First-principles data

r2SCAN+D3 gives non-crystalline Ge–Si–Sb–Se–S (31 at.% Ge, 15 at.% Si, 14 at.% Sb, 20.4 at.% Se and 19.6 at.% S) (remark: a learned potential made the glass) a formation energy per atom (ΔE_f) of -0.144 eV atom⁻¹.
r2SCAN predicts that non-crystalline Ge–As–Se (5 at.% Ge, 17 at.% As and 78 at.% Se) (remark: a learned potential made the glass) has a total dielectric constant (electronic + ionic) of 9.09.
r2SCAN+rVV10 predicts that non-crystalline Ag–As–S (11 at.% Ag, 31 at.% As and 58 at.% S) (remark: a learned potential made the glass) has a mass density ρ_m of 3.723 g/cm^3, a Young's modulus E of 23.5 GPa, a ⟨CN⟩ of 2.80, a mean bond length of 2.371 Å and a formation energy per atom (E_form) of -0.0551 eV atom⁻¹.
r2SCAN+rVV10 predicts that amorphous Si82Mg18 oxynitride with 15% N (remark: a learned potential made the glass) has a mass density ρ_m of 2.513 g/cm^3, a Young's modulus E of 91.1 GPa, a mean cation coordination number of 4.08, a mean bond length of 1.723 Å and a formation energy per atom (E_form) of -2.63 eV atom⁻¹.
r2SCAN predicts that non-crystalline Si-Zr-O-N (cation ratio Si:Zr = 75:25, N/(N+O) = 0.07) (remark: a learned potential made the glass) has a total dielectric constant (electronic + ionic) of 7.03.
a learned potential predicts that amorphous Ge28As18Se54 has a ρ_mass of 4.269 g/cm^3, an atomic density (N) of 33.62 atoms/nm³ and a ⟨r⟩ of 2.748.
r2SCAN+rVV10 gives non-crystalline NbLaOx (Nb:La = 60:40) (remark: a learned potential made the glass) a mass density ρ_m of 5.263 g/cm^3, a Young's modulus E of 71.2 GPa, a mean cation coordination number of 6.44, a mean bond length of 2.226 Å and a formation energy per atom (E_form) of -3.25 eV atom⁻¹.
r2SCAN predicts that non-crystalline SnZnAlGaOx (Sn:Zn:Al:Ga = 48:26:20:6) (remark: a learned potential made the glass) has a total dielectric constant (electronic + ionic) of 12.4.
r2SCAN with HSE06's shift predicts that non-crystalline BSiPOx (B:Si:P = 53:26:21) (remark: a learned potential made the glass) has a theoretical optical band gap (Tauc) of 7.65 eV and a refractive index at 633 nm of 1.491.
r2SCAN with HSE06's shift predicts that non-crystalline TaZrBiOx (Ta:Zr:Bi = 77:18:5) (remark: a learned potential made the glass) has a theoretical optical band gap (Tauc) of 4.46 eV and a refractive index at 633 nm of 2.159.
r2SCAN with HSE06's shift predicts that non-crystalline InSnWOx (In:Sn:W = 68:26:6) (remark: a learned potential made the glass) has a theoretical optical band gap (Tauc) of 2.49 eV and a refractive index at 633 nm of 2.119.
r2SCAN+rVV10 predicts that non-crystalline Si:H (42 at.% H, ρ = 1.776 g/cm³) (remark: a learned potential made the glass) has a Young's modulus E of 47.4 GPa, a ⟨CN⟩ of 4.00, a mean bond length of 2.348 Å, a formation energy per atom (E_form) of 0.167 eV atom⁻¹ and a pressure of 0.44 GPa.
r2SCAN with HSE06's shift predicts that non-crystalline Hf-Y-Zr-O-N (cation ratio Hf:Y:Zr = 50:33:17, N/(N+O) = 0.22) (remark: a learned potential made the glass) has a theoretical optical band gap (Tauc) of 3.85 eV and a refractive index at 633 nm of 2.248.
r2SCAN with HSE06's shift predicts that non-crystalline TaHfMgOx (Ta:Hf:Mg = 40:35:25) (remark: a learned potential made the glass) has a theoretical optical band gap (Tauc) of 5.01 eV and a refractive index at 633 nm of 2.021.
r2SCAN gives amorphous Si66Mg19La15 oxide (remark: a learned potential made the glass) a total dielectric constant (electronic + ionic) of 7.75.
a learned potential gives amorphous Ge37As17Se46 a ρ_mass of 4.536 g/cm^3, an atomic density (N) of 35.97 atoms/nm³ and a ⟨r⟩ of 2.927.
r2SCAN+rVV10 gives non-crystalline As–Se–S (47 at.% As, 25 at.% Se and 28 at.% S) (remark: a learned potential made the glass) a mass density ρ_m of 3.864 g/cm^3, a Young's modulus E of 15.9 GPa, a ⟨CN⟩ of 2.47, a mean bond length of 2.370 Å and a formation energy per atom (E_form) of -0.0382 eV atom⁻¹.
r2SCAN with HSE06's shift gives non-crystalline Ge–Te–Se–S (50 at.% Ge, 17 at.% Te, 24 at.% Se and 9 at.% S) (remark: a learned potential made the glass; this method failed a lab check: Tauc gap, between like materials) a theoretical optical band gap (Tauc) of 0.620 eV.
r2SCAN+rVV10 predicts that amorphous Si52B42C6 at 2.485 g/cm³ (remark: a learned potential made the glass) has a Young's modulus E of 170 GPa, a mean bond length of 2.039 Å, a formation energy per atom (E_form) of 0.313 eV atom⁻¹ and a pressure of -0.095 GPa.
r2SCAN gives non-crystalline Ge–Te–Se (34 at.% Ge, 23 at.% Te and 43 at.% Se) (remark: a learned potential made the glass) a total dielectric constant (electronic + ionic) of 13.1.
r2SCAN with HSE06's shift gives non-crystalline Al-La-Hf-Si-O-N (cation ratio Al:La:Hf:Si = 39:33:21:7, N/(N+O) = 0.28) (remark: a learned potential made the glass) a theoretical optical band gap (Tauc) of 3.99 eV and a refractive index at 633 nm of 2.059.
r2SCAN gives non-crystalline ZrSiYOx (Zr:Si:Y = 50:37:13) (remark: a learned potential made the glass) a total dielectric constant (electronic + ionic) of 14.3.
r2SCAN predicts that non-crystalline Si-Sr-O-N (cation ratio Si:Sr = 85:15, N/(N+O) = 0.52) (remark: a learned potential made the glass) has a total dielectric constant (electronic + ionic) of 8.19.
r2SCAN with HSE06's shift predicts that non-crystalline Ge–Si–Se (29 at.% Ge, 18 at.% Si and 53 at.% Se) (remark: a learned potential made the glass; this method failed a lab check: Tauc gap, between like materials) has a theoretical optical band gap (Tauc) of 1.42 eV.